First-principles data

Within r²SCAN+U and HSE06, NiFeV₄O₁₂ (nickel iron vanadium oxide) (C2, no. 5) is found to have an elastic constant C44 of 23.3 GPa, an elastic constant C55 of 34.0 GPa, an elastic constant C66 of 22.9 GPa, an elastic constant C15 of -1.3 GPa, an elastic constant C25 of -7.4 GPa and an elastic constant C35 of -0.7 GPa.

Within r²SCAN+rVV10 and r²SCAN, ZrSnSe4 (Imm2) is found to have an elastic constant C44 of 2.9 GPa, an elastic constant C55 of 16.2 GPa and an elastic constant C66 of 25.5 GPa.

Within DFT-r2SCAN, Ag₂MgGeS₄ (I4̄, no. 82) is found to have an elastic constant C11 of 75.6 GPa, an elastic constant C12 of 53.7 GPa, an elastic constant C13 of 53.9 GPa, an elastic constant C33 of 72.7 GPa, an elastic constant C44 of 19.7 GPa and an elastic constant C66 of 25.6 GPa.

BaSrCu2O4 (Amm2) was studied in r²SCAN and HSE06, where its elastic constant C11 equals 194 GPa, its elastic constant C12 equals 44.2 GPa, its elastic constant C13 equals 83.5 GPa, its elastic constant C22 equals 107 GPa, its elastic constant C23 equals 65.1 GPa and its elastic constant C33 equals 214 GPa.

La₂Hf₂O₇ (lanthanum hafnium oxide) (P2₁, no. 4) was studied in DFT-r2SCAN, where its elastic constant C46 equals 2.9 GPa.

Within r²SCAN+rVV10 and r²SCAN, HSO₃F (P2₁2₁2₁, no. 19) is found to have an elastic constant C11 of 24.6 GPa, an elastic constant C12 of 5.9 GPa, an elastic constant C13 of 4.6 GPa, an elastic constant C22 of 16.7 GPa, an elastic constant C23 of 9.2 GPa and an elastic constant C33 of 59.6 GPa.

Within DFT-r2SCAN, Sr₂NbWN₅ (strontium niobium tungsten nitride) (Cmc2₁, no. 36) is found to have an elastic constant C44 of 53.2 GPa, an elastic constant C55 of 45.9 GPa and an elastic constant C66 of 65.1 GPa.

Within DFT-r2SCAN, SrGeOS₂ (P2₁2₁2₁, no. 19) is found to have an elastic constant C44 of 22.4 GPa, an elastic constant C55 of 26.3 GPa and an elastic constant C66 of 20.7 GPa.

MgCd₃O₄ (magnesium cadmium oxide) (P4̄3m, no. 215) was studied in DFT-r2SCAN, where its elastic constant C11 equals 125 GPa, its elastic constant C12 equals 105 GPa and its elastic constant C44 equals 37.5 GPa.

Within DFT-r2SCAN, Na₂C₂O₄N₈·3H₂O (C2, no. 5) is found to have an elastic constant C44 of 3.9 GPa, an elastic constant C55 of 8.8 GPa, an elastic constant C66 of 16.3 GPa, an elastic constant C15 of -8.8 GPa, an elastic constant C25 of -3.6 GPa and an elastic constant C35 of 0.2 GPa.

Bi₄Te₅S (Cm, no. 8) was studied in r²SCAN+rVV10 and r²SCAN, where its elastic constant C11 equals 31.5 GPa, its elastic constant C12 equals 15.5 GPa, its elastic constant C13 equals 19.6 GPa, its elastic constant C22 equals 72.3 GPa, its elastic constant C23 equals 22.3 GPa and its elastic constant C33 equals 65.0 GPa.

Ag2In2GeS6 (Cc) was studied in DFT-r2SCAN, where its elastic constant C44 equals 16.7 GPa, its elastic constant C55 equals 19.0 GPa, its elastic constant C66 equals 17.3 GPa, its elastic constant C15 equals -3.7 GPa, its elastic constant C25 equals -0.2 GPa and its elastic constant C35 equals -2.6 GPa.

Within DFT-r2SCAN, La₃InS₆ (lanthanum indium sulfide) (P2₁2₁2, no. 18) is found to have an elastic constant C11 of 114 GPa, an elastic constant C12 of 50.9 GPa, an elastic constant C13 of 47.1 GPa, an elastic constant C22 of 109 GPa, an elastic constant C23 of 37.0 GPa and an elastic constant C33 of 110 GPa.

NiP₂Se₆ (C2, no. 5) was studied in r²SCAN+rVV10 and r²SCAN, where its elastic constant C11 equals 79.0 GPa, its elastic constant C12 equals 22.9 GPa, its elastic constant C13 equals 5.4 GPa, its elastic constant C22 equals 80.3 GPa, its elastic constant C23 equals 5.6 GPa and its elastic constant C33 equals 32.5 GPa.

Within DFT-r2SCAN, MgCd2O3 (Cmc21) is found to have an elastic constant C44 of 30.1 GPa, an elastic constant C55 of 29.2 GPa and an elastic constant C66 of 24.2 GPa.

Within PBEsol+U, V₃O₄F₂ (Pmn2₁, no. 31) is found to have an elastic constant C11 of 336 GPa, an elastic constant C12 of 138 GPa, an elastic constant C13 of 131 GPa, an elastic constant C22 of 246 GPa, an elastic constant C23 of 166 GPa and an elastic constant C33 of 235 GPa.

Within DFT-r2SCAN, Li2CdSiS4 (Pmn21) is found to have an elastic constant C44 of 16.0 GPa, an elastic constant C55 of 17.6 GPa and an elastic constant C66 of 16.0 GPa.

Mg₂TiSnO₆ (magnesium titanium tin oxide) (R3, no. 146) was studied in DFT-r2SCAN, where its elastic constant C15 equals -5.8 GPa.

Li₄Ta₃NbO₁₂ (lithium tantalum niobium oxide) (R3, no. 146) was studied in DFT-r2SCAN, where its elastic constant C11 equals 232 GPa, its elastic constant C12 equals 57.2 GPa, its elastic constant C13 equals 81.1 GPa, its elastic constant C33 equals 274 GPa, its elastic constant C44 equals 84.7 GPa and its elastic constant C14 equals 1.3 GPa.

Within r²SCAN+rVV10 and r²SCAN, MgCdTeSe (R3m, no. 160) is found to have an elastic constant C11 of 70.0 GPa, an elastic constant C12 of 35.1 GPa, an elastic constant C13 of 30.1 GPa, an elastic constant C33 of 71.7 GPa, an elastic constant C44 of 12.3 GPa and an elastic constant C14 of -6.1 GPa.

Zn₂MnTe₃ (zinc manganese telluride) (Cc, no. 9) was studied in r²SCAN+rVV10 and PBEsol+U, where its elastic constant C11 equals 79.3 GPa, its elastic constant C12 equals 36.9 GPa, its elastic constant C13 equals 30.9 GPa, its elastic constant C22 equals 79.3 GPa, its elastic constant C23 equals 30.9 GPa and its elastic constant C33 equals 82.2 GPa.

Ba₁₂Cl₅F₁₉ (P6̄2m, no. 189) was studied in DFT-r2SCAN, where its elastic constant C11 equals 89.7 GPa, its elastic constant C12 equals 45.1 GPa, its elastic constant C13 equals 38.1 GPa, its elastic constant C33 equals 81.9 GPa and its elastic constant C44 equals 20.5 GPa.

Nb₃O₅ (niobium oxide) (Cc, no. 9) was studied in PBEsol+U, where its elastic constant C44 equals 28.2 GPa, its elastic constant C55 equals 55.1 GPa, its elastic constant C66 equals 57.3 GPa, its elastic constant C15 equals 27.5 GPa, its elastic constant C25 equals -22.3 GPa and its elastic constant C35 equals -9.4 GPa.

AgAsO₂ (C2, no. 5) was studied in DFT-r2SCAN, where its elastic constant C44 equals 19.8 GPa, its elastic constant C55 equals 14.8 GPa, its elastic constant C66 equals 19.0 GPa, its elastic constant C15 equals 13.8 GPa, its elastic constant C25 equals 2.6 GPa and its elastic constant C35 equals 0.1 GPa.

Within DFT-r2SCAN, sodalite-type Sr₄Al₆O₁₂Se is found to have an elastic constant C11 of 122 GPa, an elastic constant C12 of 71.6 GPa and an elastic constant C44 of 42.9 GPa.

NH₄NaMnP₂O₇·3H₂O (Cc, no. 9) was studied in r²SCAN+U and HSE06, where its elastic constant C11 equals 94.9 GPa, its elastic constant C12 equals 28.5 GPa, its elastic constant C13 equals 31.6 GPa, its elastic constant C22 equals 70.1 GPa, its elastic constant C23 equals 28.6 GPa and its elastic constant C33 equals 87.0 GPa.

Cd2Zn2Te3Se (C2) was studied in r²SCAN+rVV10 and r²SCAN, where its elastic constant C46 equals -0.1 GPa.

Be₂GeSiN₄ (I4̄, no. 82) was studied in DFT-r2SCAN, where its elastic constant C11 equals 363 GPa, its elastic constant C12 equals 145 GPa, its elastic constant C13 equals 152 GPa, its elastic constant C33 equals 391 GPa, its elastic constant C44 equals 229 GPa and its elastic constant C66 equals 222 GPa.

CaMg2WO6 (R3) was studied in DFT-r2SCAN, where its elastic constant C11 equals 246 GPa, its elastic constant C12 equals 105 GPa, its elastic constant C13 equals 72.9 GPa, its elastic constant C33 equals 224 GPa, its elastic constant C44 equals 63.3 GPa and its elastic constant C14 equals 7.6 GPa.

Within DFT-r2SCAN, SrSi₇N₁₀ (Pc, no. 7) is found to have an elastic constant C44 of 86.7 GPa, an elastic constant C55 of 111 GPa, an elastic constant C66 of 112 GPa, an elastic constant C15 of -16.1 GPa, an elastic constant C25 of -16.6 GPa and an elastic constant C35 of -14.9 GPa.

Within DFT-r2SCAN, CaMg₂Al₂N₄ (calcium magnesium aluminum nitride) (Cm, no. 8) is found to have an elastic constant C11 of 229 GPa, an elastic constant C12 of 74.8 GPa, an elastic constant C13 of 105 GPa, an elastic constant C22 of 290 GPa, an elastic constant C23 of 72.4 GPa and an elastic constant C33 of 236 GPa.

Ag₂TeS₃ (Cc, no. 9) was studied in DFT-r2SCAN, where its elastic constant C44 equals 11.8 GPa, its elastic constant C55 equals 9.2 GPa, its elastic constant C66 equals 16.0 GPa, its elastic constant C15 equals -2.2 GPa, its elastic constant C25 equals 5.1 GPa and its elastic constant C35 equals 9.4 GPa.